As measured, Na2O3Pd (hexagonal, α-NaFeO2 type, R-3m) has a density of 4.92 g/cm³ (X-ray density, X-ray diffraction). Within r²SCAN, Na₂O₃Pd (No. 12) is found to have a ΔE_hull of 0.0 meV/atom, a cohesive energy of 3.71 eV atom⁻¹ and a crystal density of 5.04 g/cm³.
Within r2SCAN+rVV10, CuGaSeTe (No. 9) is found to have a ΔE_hull of 14 meV/atom, a cohesive energy of 3.52 eV atom⁻¹, a crystal density of 5.85 g/cm³ and a formation energy per atom including spin-orbit coupling of -0.422 eV atom⁻¹.
Experiment gives GaGeTe (R-3m) a density of 5.3 g/cm³ (rhombohedral, directly measured, below X-ray density). GaGeTe (R-3m) was studied in r2SCAN+rVV10, where its ΔE_hull equals 0.0 meV/atom, its cohesive energy equals 3.48 eV atom⁻¹, its crystal density equals 5.40 g/cm³ and its formation energy per atom including spin-orbit coupling equals -0.275 eV atom⁻¹.
Within r²SCAN, Cr₄S₈Sn (No. 216) is found to have a ΔE_hull of 16 meV/atom, a cohesive energy of 4.04 eV atom⁻¹, a crystal density of 3.79 g/cm³ and a formation energy per atom including spin-orbit coupling of -0.900 eV atom⁻¹.
Lu2FeS4 (Fd-3m) was studied in r²SCAN, where its ΔE_hull equals 49 meV/atom, its cohesive energy equals 5.36 eV atom⁻¹ and its crystal density equals 5.64 g/cm³.
Within r²SCAN, Ga2Ti2O7 (P21/c) is found to have a ΔE_hull of 97 meV/atom, a cohesive energy of 5.84 eV atom⁻¹ and a crystal density of 4.18 g/cm³.
Within r²SCAN, H₈Li₃N₄Na (No. 82) is found to have a ΔE_hull of 0.0 meV/atom, a cohesive energy of 3.26 eV atom⁻¹ and a crystal density of 1.25 g/cm³.
Within r²SCAN, BaSrO2 (P4/mmm) is found to have a ΔE_hull of 52 meV/atom, a cohesive energy of 5.19 eV atom⁻¹ and a crystal density of 5.51 g/cm³.